Calculated properties

Ni(CH2CHCH2)(CH2CHCH)/NiAl(100) (Al-terminated) | rev-vdW-DF2 | d_min(Ni–Al), adsorbate Ni to surface Al: 2.31 Å | shortest adsorbate-surface Ni-Ni bond length: 2.70 Å | d_min(C–Al), adsorbate C to surface Al: 1.99 Å | largest C-C bond length inside the adsorbate: 1.55 Å | largest Ni-C bond length inside the adsorbate: 2.29 Å